Calculated properties

| crystal | space group | case | method | remark | result |
|---|---|---|---|---|---|
| Ti<sub>3</sub>Ir<sub>2</sub>Pd | P4/mmm | - | DFT-LDA | - | density of states within about 0.2 eV of the Fermi level 1.147 states/eV per atom |
| Ti<sub>5</sub>Te<sub>4</sub> | I4/m | - | vdW-DF3-opt1 | - | density of states within about 0.2 eV of the Fermi level 0.791 states/eV per atom |
| AgCu | R-3m | - | vdW-DF-cx | - | density of states within about 0.2 eV of the Fermi level 0.276 states/eV per atom; mean Fermi velocity 12.65 10⁵ m/s |
| Co<sub>3</sub>PdNi | R3m | - | DFT (PBEsol) | - | density of states within about 0.2 eV of the Fermi level 1.138 states/eV per atom; spin polarisation near the Fermi level -70.64 %; largest spin moment on one atom 1.801 μB |
| Ti<sub>5</sub>MoCu<sub>2</sub> | I4/mmm | - | BEEF-vdW | - | density of states within about 0.2 eV of the Fermi level 1.356 states/eV per atom |
| (001)-oriented SrBiAs surface | Cmcm | 6.5 Å thick layer | r²SCAN+D3(BJ)+SOC | doubtful | density of states within about 0.2 eV of the Fermi level 0.526 states/eV per atom |
| TaCrGaC | P-3m1 | - | DFT (PBEsol) | - | density of states within about 0.2 eV of the Fermi level 0.619 states/eV per atom; shear modulus (Hill average) 112.4 GPa; Young's modulus (Hill average) 284.7 GPa; elastic constant C11 329.0 GPa; elastic constant C12 128.9 GPa; elastic constant C13 147.9 GPa |
| (010)-oriented LaCoC surface | P2<sub>1</sub>/c | 12.5 Å thick layer | DFT (PBEsol) | - | density of states within about 0.2 eV of the Fermi level 0.526 states/eV per atom |
| Y2IrNi | P21/m | (010) surface, 8.1 Å film | TM | - | density of states within about 0.2 eV of the Fermi level 0.687 states/eV per atom |
| (010)-oriented AuSn<sub>3</sub>Sb surface | P2<sub>1</sub>/c | 4.5 Å thick layer | r2SCAN meta-GGA | doubtful | density of states within about 0.2 eV of the Fermi level 0.297 states/eV per atom |
| VNi2Ga | Fm-3m | - | HSE06 hybrid DFT | - | density of states within about 0.2 eV of the Fermi level 0.440 states/eV per atom; mean Fermi velocity 4.527 10⁵ m/s |
| CaPtAl | Pnma | (100) surface, 3.5 Å film | HSE06 hybrid DFT | doubtful | density of states within about 0.2 eV of the Fermi level 0.376 states/eV per atom |